Calculated properties

1. 4H-SiC in P63mc, Cl on C's site, 4H polytype, charge 0, spin 1/2, on the hexagonal site of C, about Cs symmetry, nucleus: Si with 3 C at 1.83 Å, 1 Cl at 2.51 Å and 3 Si at 2.63 to 2.64 Å, with the most spin: DD-PBE0 on HSE06 geometries (remark: the isotropic part lacks core polarization) Fermi-contact hyperfine coupling a for silicon-29 -139 MHz, anisotropic ²⁹Si hyperfine constant b (A∥ = a + 2b) -45.4 MHz
2. elemental silicon, B_Si-C_i associate, charge 0, spin 1/2, about C2v symmetry, nucleus: Si with 4 Si at 2.34 to 2.36 Å, 6.57 Å from the atom with the most spin, mean of 4 alike: DD-PBE0 on HSE06 geometries (remark: rough, as it's sensitive to the k-mesh; the isotropic part lacks core polarization) Fermi-contact hyperfine coupling a for silicon-29 -5.75 MHz, anisotropic ²⁹Si hyperfine constant b (A∥ = a + 2b) -0.41 MHz